First-principles data

Formula, Case, Method, Remark, Mean bond length in cation layer 7 (counted from the polarization's positive face) [Å], Mean bond length in cation layer 8 (counted from the polarization's positive face) [Å], Mean bond length in cation layer 9 (counted from the polarization's positive face) [Å], Mean bond length in cation layer 10 (counted from the polarization's positive face) [Å], Mean bond length in cation layer 11 (counted from the polarization's positive face) [Å], Mean bond length in cation layer 12 (counted from the polarization's positive face) [Å]
polar o-phase (Pca21) Hf0.5Zr0.5O2 (001) film with 12 layers of metal ions and vacuum on both sides, "polar c axis, layer-by-layer Hf/Zr ordering, coverage of 2 H2O on each face with 1 H⁺ relocated from the positive to the negative face, both per 26 Å²", r2SCAN+rVV10, not checked against measurements, 2.140, 2.140, 2.140, 2.139, 2.140, 2.138